DFT results

With SevenNet-l3i5 (machine-learned potential), we obtain for VSe2 (Pa-3, cubic) (remark: doubtful: it includes the strain energy of another functional's geometry) a formation energy from the elements of -0.46 eV per atom.
With LDA, we obtain for PF4I (P4/nmm, tetragonal) a formation energy from the elements of -1.94 eV per atom.
Calculations on PdLi2H4 (I4/mmm, tetragonal) with PET-OMAD-S (machine-learned potential) yield a formation energy from the elements of -0.35 eV per atom.
Calculations on SnGe3O7 (C2, monoclinic) with r2SCAN yield a formation energy from the elements of -1.62 eV per atom.